SrCaMg4O6 in C2
functional: vdW-DF-cx
remark: doubtful: it includes the strain energy of another functional's geometry
excess enthalpy over a mechanical mixture of C2/m SrCa5O6 and C2/m SrMg5O6: 37.37 meV/atom

strontium calcium magnesium oxide SrCa2Mg3O6 in C2/m
functional: vdW-DF-cx
remark: doubtful: it includes the strain energy of another functional's geometry
excess enthalpy over a mechanical mixture of C2/m SrCa5O6 and C2/m SrMg5O6: 47.63 meV/atom